Calculated properties

Q: What does r2SCAN+rVV10 give for a substitutionally disordered alloy of HgMgTe (Hg content 74.3%) (F-43m)?
A: The energy of mixing is 9.5 meV atom⁻¹, the interaction parameter Ω is 0.099 eV per shared site, the crystallographic density Dx is 6.83 g cm⁻³ and the relative volume of mixing ΔV_mix/V_Vegard is 0.0 %.

Q: What does DD-RSH-CAM give for the point defect Al_Si in hafnon (HfSiO4) (remark: further charges may be stable)?
A: The free-to-bound emission linewidth at 300 K (electron capture in charge state 0) is 0.80 eV.

Task: estimate the DD-RSH-CAM result for interstitial H in Y2MoO3(SeO3)3 (P-1) (remark: further charges may be stable).
Answer: donor level (+/0) above Ev 3.09 eV, donor level (+/0) below Ec 2.29 eV, acceptor level (0/−) above Ev 4.86 eV and acceptor level (0/−) below Ec 0.51 eV

Task: estimate the r2SCAN+rVV10 with HSE06 band edges result for the point defect Cu_i in CuSbS3 (R-3) (remark: further charges may be stable).
Answer: transition level (+/−) above Ev 0.82 eV and transition level (+/−) below Ec 0.05 eV